Compound; System; Functional; Remark; Result
AlN(10-10), outermost Al atoms each bonded to one NH2, outermost N atoms each bonded to one H; reaction N-H* + AlCl3 → N-AlCl2* + HCl (first ligand exchange), 0.93 nm² cell; transition-state theory on r2SCAN+rVV10; "this method missed its lab check on barriers; the products lie above the transition state"; "lg(k/s⁻¹), adsorbed state → TS, at 100 °C 4.2; lg(k/s⁻¹), adsorbed state → TS, at 200 °C 6.0; lg(k/s⁻¹), adsorbed state → TS, at 300 °C 7.2; lg(k/s⁻¹), adsorbed state → TS, at 400 °C 8.1"
H-covered Ge(001)-2×1, with its top layer of Si; reaction H* + H* → H2(g) (recombinative desorption) at the two atoms of one dimer (Si-H and Si-H), 2.56 nm² cell; transition-state theory on HSE06-D3(BJ)//r2SCAN+rVV10; r2SCAN+rVV10 missed its lab check on barriers; "decadic logarithm of the kinetic constant for passing over the barrier, k in s⁻¹, at 300 °C -8.8; decadic logarithm of the kinetic constant for passing over the barrier, k in s⁻¹, at 400 °C -5.5; decadic logarithm of the kinetic constant for passing over the barrier, k in s⁻¹, at 500 °C -3.0"
otherwise bromine-covered silicon (001)-(2×1) surface; reaction AsH3(g) → AsH2* + H* (dissociative adsorption) at the two atoms of one dimer (bare Si and bare Si), 2.36 nm² cell; transition-state theory on HSE06-D3(BJ)//r2SCAN+rVV10 with a ωB97M-V cluster correction; r2SCAN+rVV10 missed its lab check on barriers; lg(k/s⁻¹), adsorbed state → TS, at 1000 °C 9.8
β-Si3N4(0001) surface with 6.0 NH2/nm² and 6.0 NH/nm²; "reaction N-AlMeCl* + NH3 → N-AlCl(NH2)* + CH4 (co-reactant's ligand exchange; following N-H* + AlMe2Cl → N-AlMeCl* + CH4; the grafted Al is bonded to one N and two NH2 of the surface), 1.50 nm² cell"; transition-state theory on ωB97M-V//r2SCAN+rVV10; r2SCAN+rVV10 missed its lab check on barriers; "lg(k/s⁻¹), adsorbed state → TS, at 300 °C -0.5; lg(k/s⁻¹), adsorbed state → TS, at 400 °C 1.4"